{"compound": "ZnMgF4", "space_group": "Cmmm", "method": "HSE", "computed largest gap near EF [eV]": 7.256, "computed E_gap (HOMO-LUMO) [eV]": 7.256}
{"compound": "In4SbAs2P", "space_group": "P-42m", "method": "PET-OMat-S+D3(BJ) (machine-learned potential)", "cell volume per atom [A^3/atom]": 29.4}
{"compound": "VSe2 (vanadium diselenide)", "system": "substitutional Sb on the vanadium site (Sb_V) in a sheet, in-plane εxx = εyy = +1.6%, 1/12 substitution", "method": "LDA", "remark": "not the ground state; doubtful: it includes the strain energy of another functional's geometry", "energy of substitution [eV]": 2.50}
{"compound": "NiIrCoRuSi8", "space_group": "P2/m", "method": "GGA-PBE", "density of states N(E) averaged over approximately EF ± 0.4 eV [states/eV per atom]": 0.354}
{"compound": "MoWSSe3", "space_group": "Cm", "system": "two-dimensional crystal, 2 layers thick", "method": "optB88-vdW", "ionization energy [eV]": 5.54}
{"compound": "CaSr3Si8", "space_group": "R32", "system": "neutral vacant Si site (Va_Si) (site 2 of 2), 24-atom cell, chemical potentials of the pure elements", "method": "GGA-PBE", "formation enthalpy [eV]": 0.97}
{"compound": "MoNbS3Se", "system": "two-dimensional crystal", "method": "GFN1-xTB (tight binding)", "density of states N(E) averaged over approximately EF ± 0.4 eV [states/eV per atom]": 0.585}
{"compound": "Al6NbTi", "space_group": "C2/m", "system": "substitutional In on the Al site (In_Al) (next to 8 Al, 1 Nb and 3 Ti), 1 out of 18", "method": "r2SCAN+D3(BJ)", "density of states N(E) averaged over approximately EF ± 0.4 eV [states/eV per atom]": 0.299}